{"formula": "Ru substituting for Si at the (101) twin boundary in MnP-type NiSi", "case": "0.99 solute atoms per nm²", "xc": "LAK + Landauer transport", "remark": "the same calculation in r2SCAN missed its lab check on pure metals' clean boundaries; a lower structure may exist; may not be converged", "specific resistance added to the clean boundary's [fΩ m²]": 0.78, "specific resistance [fΩ m²]": 2.53, "mean electron reflection probability [%]": 61.0, "Landauer conductance per area [×10¹⁵ S/m²]": 0.2408}
{"formula": "wurtzite GaN with Be on 12.5% of the cation sites and Ge on 12.5% of the cation sites", "case": "stress-free, one quasi-random Ga36Be6Ge6N48 cell, single domain", "xc": "r2SCAN", "remark": "not checked against measurements", "elastic constant C11 [GPa]": 366, "elastic constant C12 [GPa]": 126, "elastic constant C13 [GPa]": 91, "elastic constant C33 [GPa]": 390, "elastic constant C44 [GPa]": 101}
{"formula": "solid Hg(C12H28NP2Se2)2 (C12H28NP2Se2 has SMILES CC(C)P(=[Se])(N=P([Se-])(C(C)C)C(C)C)C(C)C)", "case": "molecular solid, P-1, 2 f.u. per primitive cell", "xc": "r²SCAN-D4//rev-vdW-DF2", "remark": "the same calculation in rev-vdW-DF2 missed its lab check on differences between like compounds", "static sublimation energy (no vibrations) [kJ/mol]": 192.8, "sublimation enthalpy at 298 K (estimated as the static energy minus 2RT) [kJ/mol]": 187.8, "D4 dispersion part of the static sublimation energy [kJ/mol]": 131.5}
{"formula": "gas-phase dissociation GeCl2(OMe2) → GeCl(OMe2) + Cl", "xc": "CCSD(T)//ωB97X-D3(BJ)", "remark": "not checked against measurements", "bond dissociation energy at 0 K [eV]": 4.11}